Calculated properties

With ωB97X-D3(BJ), we obtain for gaseous GeCl3(OH) (name: trichloro(hydroxy)germane) a length of the shortest bond between central Ge and ligand Cl of 2.102 Å, a longest Ge–Cl distance from the central atom to a ligand of 2.117 Å, a Ge–O interatomic distance of 1.747 Å, a smallest ∠(Cl–Ge–Cl) of 108 deg, a largest Cl–Ge–Cl bond angle of 110 deg and a smallest chlorine–germanium–oxygen angle of 106 deg. Calculations on gaseous GeCl3(NHEt) with PBE0-D3(BJ) yield a shortest Ge-Cl distance, centre to ligand of 2.122 Å, a r_max(Ge–Cl), central atom to ligand of 2.141 Å, a Ge-N bond distance, center to ligand of 1.793 Å, an IAO charge on the central Ge of 1.12 e and a q_Bader(Ge), central atom of 2.04 e. With ωB97X-D3(BJ), we obtain for gaseous GeCl3(OtBu)⁺ (doublet, cation of: (tert-butoxy)trichlorogermane) (remark: the ion is at best metastable) a length of the shortest bond between central Ge and ligand Cl of 2.072 Å, a longest Ge–Cl distance from the central atom to a ligand of 2.084 Å, a Ge–O interatomic distance of 1.860 Å, a smallest ∠(Cl–Ge–Cl) of 114 deg, a largest Cl–Ge–Cl bond angle of 115 deg and a smallest chlorine–germanium–oxygen angle of 102 deg. With ωB97X-D3(BJ), we obtain for gaseous GeCl2(OH) (name: dichloro(hydroxo)germanium) a length of the shortest bond between central Ge and ligand Cl of 2.140 Å, a longest Ge–Cl distance from the central atom to a ligand of 2.158 Å, a Ge–O interatomic distance of 1.769 Å, an angle subtended at Ge by two Cl atoms of 110 deg, a smallest chlorine–germanium–oxygen angle of 105 deg and a ∠(Cl–Ge–O)_max of 108 deg. With ωB97X-D3(BJ), we obtain for gaseous GeCl3(NiPr2) (name: trichloro(diisopropylamino)germane) a length of the shortest bond between central Ge and ligand Cl of 2.128 Å, a longest Ge–Cl distance from the central atom to a ligand of 2.141 Å, a Ge–N interatomic distance of 1.789 Å, a smallest ∠(Cl–Ge–Cl) of 105 deg, a largest Cl–Ge–Cl bond angle of 107 deg and a smallest chlorine–germanium–nitrogen angle of 110 deg.